Computed values

DFT (r2SCAN) predicts that Al₃FeMg₂S₈ [R3m] has a volume per atom of 19 Å3/atom. r²SCAN+rVV10 gives Rb₂GeTeO₆ [P3̄1c] a formation energy per atom of -1.7 eV atom⁻¹.